Computed values

[r2SCAN+D3(BJ)] 2H-tin disulfide (space group P3̄m1), -0.8% (101̄0) biaxial strain: strain energy = 0.803 meV per atom, mean in-plane stress σ∥ (positive = tensile) = -0.712 GPa
[r2SCAN+D3(BJ)] 1T-vanadium diselenide, shear strain of +4.5% between the [11̄00] and [112̄0] directions: net magnetization = 0.36 μ_B/atom
[LDA] Sr2Ge (space group Fm-3m): Poisson's ratio (Voigt–Reuss–Hill average) = 0.262, polycrystalline longitudinal elastic wave velocity vl = 3.815 km/s, aggregate shear-wave velocity VS = 2.167 km/s, Debye temperature from elastic wave velocities = 219.8 K
[HSE] silver tantalate (space group C2/m): theoretical energy band gap = 3.27 eV